Calculated properties

Formula & Space group & System & Theory & Remark & Result \\
\hline
La2NiIr4Ga3 & P-4m2 & - & r2SCAN + spin-orbit coupling & - & MAE density -0.57 MJ/m³; MAE -0.65 meV per magnetic atom \\
Si & Ia-3 & - & HSE06 + spin-orbit coupling & - & σ/τ (undoped, 300 K) 1.9 ×10¹⁸ per Ω m s; σ/τ (undoped, 600 K) 4.1 ×10¹⁸ per Ω m s; σ/τ (undoped, 900 K) 6.9 ×10¹⁸ per Ω m s \\
AlF$_{3}$K$_{2}$O$_{4}$S & No. 60 & at 300 K & r²SCAN & - & percentage contribution of four-phonon processes to the scattering of heat-carrying phonons 9; coherences' conductivity κ$_{C}$ as a percentage of total lattice thermal conductivity 27 \\
Al$_{14}$Ca$_{11}$O$_{32}$ & No. 5 & - & r²SCAN & - & Kurtz–Perry effective second-harmonic generation coefficient d$_{KP}$ 0.23 pm/V; maximum SHG coefficient d for parallel pump and harmonic polarizations 0.38 pm/V \\
Cl$_{15}$CoZr$_{6}$ & No. 229 & at 600 K & r²SCAN & - & percentage contribution of four-phonon processes to the scattering of heat-carrying phonons 17; coherences' conductivity κ$_{C}$ as a percentage of total lattice thermal conductivity 22 \\
BiPdSr & No. 109 & - & r2SCAN+rVV10 & - & VLT (10 nm film) 46 % \\
Ca3Ga2Ge3O12 & Ia-3d & at 300 K & r²SCAN & - & size of cubic forces relative to harmonic forces in per cent for classical thermal motion 15; percentage contribution of four-phonon processes to the scattering of heat-carrying phonons 3; coherences' conductivity κ$_{C}$ as a percentage of total lattice thermal conductivity 14 \\
SrHfO3 & Pnma & N on O's site, site 8d at 0.22 0.54 0.72, in the growth that favours it most & r2SCAN with HSE06 band edges & further charges may be stable & defect formation energy with E$_{F}$ halfway between the VBM and CBM 1.30 eV \\
NiVZn & No. 59 & - & r2SCAN + spin-orbit coupling & - & MAE density 0.015 MJ/m³; MAE 0.0034 meV per magnetic atom \\
Ag$_{2}$AsMgS$_{4}$ & No. 82 & - & r²SCAN & - & bulk modulus B$_{0}$ 56 GPa \\
Ba$_{2}$Ca$_{2}$SSb$_{2}$ & No. 139 & - & HSE06 + spin-orbit coupling & - & Seebeck coefficient along c at zero doping and T = 900 K 198 μV/K \\
PtSeTe/PdSe$_{2}$ heterobilayer & - & - & r2SCAN+rVV10 & - & interface dipole potential step -0.164 eV \\
IrPtRuTa & No. 47 & - & r²SCAN & - & Ru NQCC (absolute value) 26.3 MHz; highest nuclear quadrupole resonance frequency of ruthenium 7.07 MHz; electric field gradient V$_{zz}$ at Ir 6.17 ×10²¹ V/m²; EFG asymmetry (Ir) 0.39; Ir NQCC (absolute value) 122 MHz; highest nuclear quadrupole resonance frequency of iridium 62.4 MHz \\
trigonal U$_{2}$N$_{2}$Se & P$\bar{3}$m1, No. 164 & - & r²SCAN & - & CIELAB a* 5; CIELAB yellow-blue coordinate b* -1; C* 6 \\
MnPd5In4 & P4/mmm & - & r2SCAN + spin-orbit coupling & - & MAE density -0.11 MJ/m³; MAE -0.12 meV per magnetic atom \\
AuFe$_{5}$Pd$_{6}$ & No. 71 & - & r2SCAN + spin-orbit coupling & - & MAE density 0.038 MJ/m³; MAE 0.0080 meV per magnetic atom \\
O$_{12}$WY$_{6}$ & No. 148 & Nb substitutional on W, in the growth that favours it most & r2SCAN with HSE06 band edges & - & formation energy in the 0 charge state with the Fermi level at the valence band maximum 1.03 eV; formation energy in the -1 charge state with the Fermi level at the valence band maximum 2.01 eV \\
AlIn$_{5}$ & No. 140 & - & r²SCAN & - & energy above the convex hull 78 meV/atom \\
rock-salt vanadium mononitride & No. 225 & - & r2SCAN + spin-orbit coupling & - & MAE density -0.13 MJ/m³; MAE -0.015 meV per magnetic atom \\
γ-boron & - & valence-band holes & HSE06 + spin-orbit coupling & - & largest ratio of power factor to scattering time at 300 K 17 ×10¹⁰ W/(m K² s); largest ratio of power factor to scattering time at 600 K 51 ×10¹⁰ W/(m K² s); largest ratio of power factor to scattering time at 900 K 89 ×10¹⁰ W/(m K² s) \\
BaAg$_{5}$(11$\bar{2}$1) [P6/mmm]/GeO$_{2}$(10$\bar{1}$0) [P3$_{1}$21] & - & - & r2SCAN+rVV10 & - & shortest interatomic distance across the interface 2.29 Å; interfacial dipole energy -2.05 eV \\
Fe$_{2}$LaP$_{2}$ & No. 139 & - & r2SCAN + spin-orbit coupling & - & orbital moment μ$_{L}$ of Fe with magnetisation parallel to [1 $\bar{1}$ 0] 0.066 μ_B; m$_{orb}$(Fe) for M ∥ c 0.057 μ_B \\
Cu$_{2}$HgSSiTe$_{3}$ & No. 8 & - & r2SCAN+rVV10 & - & electric field gradient V$_{zz}$ at Hg 19.3 ×10²¹ V/m²; EFG asymmetry (Hg) 0.54 \\
Ba8In2Si & C2/m & - & r²SCAN & - & electric field gradient V$_{zz}$ at In -9.19 ×10²¹ V/m²; EFG asymmetry (In) 0.56; In NQCC (absolute value) 172 MHz; highest nuclear quadrupole resonance frequency of indium 27.8 MHz; electric field gradient V$_{zz}$ at Si -1.81 ×10²¹ V/m²; EFG asymmetry (Si) 0.27 \\
glassy Bi$_{0.69}$La$_{0.22}$Ti$_{0.09}$O$_{1.545}$ & - & - & r²SCAN & a learned potential made the glass & low-frequency dielectric constant 24.851 \\
Co$_{4}$Sc$_{3}$Ti & No. 123 & - & r2SCAN + spin-orbit coupling & - & MAE density -0.051 MJ/m³; MAE -0.0095 meV per magnetic atom \\
Pb$_{2}$ZrTiO$_{6}$(100) [I4mm] [perovskite (110)]/Ag$_{2}$SO$_{4}$(011) [Fddd] heterointerface & - & - & r2SCAN+rVV10 with HSE06 band edges & this method missed its lab check & conduction band lineup (Pb$_{2}$ZrTiO$_{6}$ measured from Ag$_{2}$SO$_{4}$) 0.95 eV \\
Co$_{2}$Fe$_{2}$Ni & No. 139 & - & r2SCAN + spin-orbit coupling & - & m$_{orb}$(Fe) for M ∥ c 0.055 μ_B; Fe orbital moment for magnetization along the b axis 0.051 μ_B \\
baddeleyite titania & - & vanadium substitutional on Ti, in the growth that favours it most & r2SCAN with HSE06 band edges & - & defect formation energy with E$_{F}$ halfway between the VBM and CBM 0.34 eV \\
Pu$_{3}$Rb$_{2}$S$_{6}$ & No. 12 & - & HSE06 & - & computed band gap 0.9 eV \\
Cl$_{2}$HgO$_{2}$Pb$_{2}$ & No. 12 & - & r2SCAN+rVV10 & - & root mean square displacement (RMSD) of O along the crystallographic a axis at 298 K 0.108 Å; rms displacement u$_{rms}$ of O along [010] at T = 298 K 0.109 Å; 298 K rms displacement ⟨u_c²⟩^(1/2) of oxygen atoms 0.112 Å; root mean square displacement (RMSD) of Cl along the crystallographic a axis at 298 K 0.185 Å; rms displacement u$_{rms}$ of Cl along [010] at T = 298 K 0.131 Å; 298 K rms displacement ⟨u_c²⟩^(1/2) of chlorine atoms 0.145 Å \\
Mo$_{3}$Se$_{8}$W & No. 187 & valence-band holes & r2SCAN + spin-orbit coupling & The undoped crystal's own electrons and holes change the coefficient by 10 μV/K or more up to 10¹⁸ per cm³ at 900 K, and the second set's often at heavier doping and lower temperature too. Those values hang on the gap, and on giving electrons and holes the same relaxation time. r2SCAN usually makes a gap too narrow & largest ratio of power factor to scattering time at 300 K 4.5 ×10¹⁰ W/(m K² s); largest ratio of power factor to scattering time at 600 K 14 ×10¹⁰ W/(m K² s); largest ratio of power factor to scattering time at 900 K 28 ×10¹⁰ W/(m K² s) \\